Simulation summary

ωB97M-V/SMD//B3LYP-D4 gives the transition state in the aqueous oxidation of the Ge-H bond of Ge(GeH3)3-H (a cluster model of germanium) by H2O2 with HF (3 further explicit waters, etchant at 1 mol/L, its parts already together, one-step oxidation; at this point: Ge-O forms, H-O forms, Ge-H breaks, O-O breaks and H transfer) (remark: probably too high, as this functional overestimates saddles with a long O-O bond) a Ge–H(leaving group) Wiberg bond index of 0.67, an IAO charge on the central Ge atom of 0.07 e, an IAO atomic charge on the departing H atom of 0.03 e and a Ge-O WBO (bond being formed) of 0.11.

ωB97M-V/SMD//B3LYP-D4 gives the first transition state in the aqueous oxidation of the Ge-H bond of Ge(GeH3)F2-H (a cluster model of germanium) by peracetic acid (3 further explicit waters, etchant at 1 mol/L, multistep oxidation; at this point: Ge-O forms and H transfer) a Ge–H(leaving group) Wiberg bond index of 0.90, an IAO charge on the central Ge atom of 1.12 e, an IAO atomic charge on the departing H atom of -0.10 e and a Ge-O WBO (bond being formed) of 0.27.